DFT results

- Cl substituting for Ru at the Σ3 (112)[11̄0] symmetric tilt grain boundary in CsCl-type RuAl, GB solute coverage = 1.15 atoms nm⁻²: r2SCAN (remark: not checked against measurements) segregation energy at the most favorable site relative to the corresponding bulk RuAl site, negative if segregating -0.88 eV